## clean rutile TiO2(110) surface after O → 2 F exchange at 2.6 O sites per nm², in-plane supercell area: 1.15 nm2
r²SCAN+rVV10 results
remark: from a provisional projection; sensitive to the slab's thickness
arithmetic mean of the F-Ti ICOHP over added F atoms bonded to 2 Ti: -3.27 eV
average covalent bond order ICOBI between F and Ti for newly added F bonded to 2 Ti: 0.39

## formerly bare TiN(100) after exchanging 2.8 N per nm² for F at 3 F per N, in-plane supercell area: 0.71 nm2
r²SCAN+rVV10 results
remark: a rebuilt layer, which a real surface needn't reach; from a provisional projection
arithmetic mean of the F-Ti ICOHP over added F atoms bonded to 2 Ti: -3.14 eV
average covalent bond order ICOBI between F and Ti for newly added F bonded to 2 Ti: 0.37